Task: estimate the DD-RSH-CAM result for the Ag(Ge) defect in hexagonal germanium dioxide.
Answer: distance from the Ag atom to its nearest neighbour, O (charge -2) 2.03 Å, displacement of the Ag atom from the lattice site (charge -2) 0.28 Å, distance from the Ag atom to its nearest neighbour, O (charge -3) 2.23 Å and displacement of the Ag atom from the lattice site (charge -3) 0.37 Å